Crystal & Symmetry & Theory & α$_{dir}$(589 nm) [per μm] \\
\hline
zirconium niobium oxide ZrNbO$_{4}$ & Cmmm & r2SCAN shifted to the HSE06 gap & 22 \\
actinium copper manganese oxide Ac$_{3}$Cu$_{2}$MnO$_{9}$ & P-3m1 & r2SCAN+U shifted to the HSE06 gap & 48 \\
Ag$_{4}$GeO$_{5}$ & I4 & r2SCAN shifted to the HSE06 gap & 39 \\
silver gallium sulfide AgGa$_{4}$S$_{7}$ & Pmn2$_{1}$ & r2SCAN+rVV10 shifted to the HSE06 gap & 5.4 \\
SrAuTeO6 & C2 & r2SCAN shifted to the HSE06 gap & 15 \\
V2P3O10 & P21/m & r2SCAN+U shifted to the HSE06 gap & 22 \\
cesium telluride Cs$_{2}$Te$_{5}$ & Cmcm & r2SCAN+rVV10 shifted to the HSE06 gap & 25 \\
Cs$_{3}$Nb$_{2}$AsSe$_{11}$ & Cc & r2SCAN+rVV10 shifted to the HSE06 gap & 9.8 \\
Ag2PtBr8 & C2/m & r2SCAN+rVV10 shifted to the HSE06 gap & 22 \\
At$_{2}$Br & C2 & r2SCAN shifted to the HSE06 gap + SOC & 39 \\
potassium zinc neptunium sulfide KZnNpS$_{3}$ & Cmcm & r2SCAN+rVV10 shifted to the HSE06 gap & 6.6 \\
lithium platinum chloride LiPtCl$_{4}$ & C2/c & r2SCAN+rVV10 shifted to the HSE06 gap & 4.3 \\